Simulation summary

formula  space group  system  method  result
RbNa2NbO4  I-42m  -  PBEsol, with HSE06's band energies  acoustic-phonon resistivity share ρac/ρ for electrons (nearest 5%) 15 %; electron momentum relaxation time 8 fs; best-axis electron mobility from a full-matrix-element calculation 23 cm²/Vs; magnitude of the Seebeck coefficient at an electron concentration of 10¹⁸ cm⁻³ in that model 410 uV/K; electron density-of-states effective mass (HSE06) 0.64 m0; basal-plane electron mobility (tetragonal, trigonal or hexagonal crystal) 23 cm²/Vs
Li2Si2O5  Ccc2  -  PBEsol, with HSE06's band energies  acoustic-phonon resistivity share ρac/ρ for electrons (nearest 5%) 20 %; electron momentum relaxation time 30 fs; best-axis electron mobility from a full-matrix-element calculation 99 cm²/Vs; magnitude of the Seebeck coefficient at an electron concentration of 10¹⁸ cm⁻³ in that model 370 uV/K; electron density-of-states effective mass (HSE06) 0.56 m0; μ(m*_DOS/m0)^(3/2) for electrons 38 cm²/Vs
Ba₂PCl  R3̄m  -  PBEsol, with HSE06's band energies  acoustic-phonon resistivity share ρac/ρ for electrons (nearest 5%) 0.00 %; electron momentum relaxation time 10 fs; best-axis electron mobility from a full-matrix-element calculation 34 cm²/Vs; magnitude of the Seebeck coefficient at an electron concentration of 10¹⁸ cm⁻³ in that model 480 uV/K; electron density-of-states effective mass (HSE06) 1.15 m0; basal-plane electron mobility (tetragonal, trigonal or hexagonal crystal) 34 cm²/Vs
MgCdZn₂S₄ (magnesium cadmium zinc sulfide)  I4̄  carriers: electrons  PBEsol, with HSE06's band energies  acoustic-phonon resistivity share ρac/ρ for electrons (nearest 5%) 0.00 %; electron density-of-states effective mass (HSE06) 0.22 m0
Zn₂TeS  I4̄2d  -  PBEsol, with HSE06's band energies  acoustic-phonon resistivity share ρac/ρ for electrons (nearest 5%) 0.00 %; electron momentum relaxation time 71 fs; best-axis electron mobility from a full-matrix-element calculation 770 cm²/Vs; magnitude of the Seebeck coefficient at an electron concentration of 10¹⁸ cm⁻³ in that model 220 uV/K; electron density-of-states effective mass (HSE06) 0.15 m0; basal-plane electron mobility (tetragonal, trigonal or hexagonal crystal) 760 cm²/Vs
MgZnTeSe  R3m  carriers: electrons  PBEsol, with HSE06's band energies  acoustic-phonon resistivity share ρac/ρ for electrons (nearest 5%) 0.00 %; electron density-of-states effective mass (HSE06) 0.16 m0
Rb₂O₂ (rubidium oxide)  Immm  -  PBEsol, with HSE06's band energies  acoustic-phonon resistivity share ρac/ρ for electrons (nearest 5%) 0.00 %; electron momentum relaxation time 8 fs; best-axis electron mobility from a full-matrix-element calculation 22 cm²/Vs; magnitude of the Seebeck coefficient at an electron concentration of 10¹⁸ cm⁻³ in that model 460 uV/K; electron density-of-states effective mass (HSE06) 1.17 m0; μ(m*_DOS/m0)^(3/2) for electrons 24 cm²/Vs
BaPr2PdO5  P4/mbm  -  PBEsol, with HSE06's band energies  acoustic-phonon resistivity share ρac/ρ for electrons (nearest 5%) 0.00 %; electron momentum relaxation time 3 fs; best-axis electron mobility from a full-matrix-element calculation 2 cm²/Vs; magnitude of the Seebeck coefficient at an electron concentration of 10¹⁸ cm⁻³ in that model 680 uV/K; electron density-of-states effective mass (HSE06) 7.51 m0; basal-plane electron mobility (tetragonal, trigonal or hexagonal crystal) 2 cm²/Vs
chalcopyrite AgGaS2  I-42d  -  PBEsol, with HSE06's band energies  acoustic-phonon resistivity share ρac/ρ for electrons (nearest 5%) 0.00 %; electron momentum relaxation time 56 fs; best-axis electron mobility from a full-matrix-element calculation 500 cm²/Vs; magnitude of the Seebeck coefficient at an electron concentration of 10¹⁸ cm⁻³ in that model 250 uV/K; electron density-of-states effective mass (HSE06) 0.19 m0; basal-plane electron mobility (tetragonal, trigonal or hexagonal crystal) 470 cm²/Vs
CdZnS₂ (cadmium zinc sulfide)  P4̄m2  -  PBEsol, with HSE06's band energies  acoustic-phonon resistivity share ρac/ρ for electrons (nearest 5%) 0.00 %; electron momentum relaxation time 45 fs; best-axis electron mobility from a full-matrix-element calculation 400 cm²/Vs; magnitude of the Seebeck coefficient at an electron concentration of 10¹⁸ cm⁻³ in that model 240 uV/K; electron density-of-states effective mass (HSE06) 0.19 m0; basal-plane electron mobility (tetragonal, trigonal or hexagonal crystal) 400 cm²/Vs